Calculated properties

compound	system	functional	remark	(+6/+4) charge transition level above the a-InGaZnO4 VBM [eV]
C replacing O near the interface of an amorphous SiO2 layer on amorphous InGaZnO4	a-InGaZnO4 side of interface 1, d = 4.0 Å	HISS	one site in one model; the glass itself may hold the carrier; includes a wider rearrangement of the stack; an unsure charge correction; the same calculation in HSE06 missed its lab check	3.18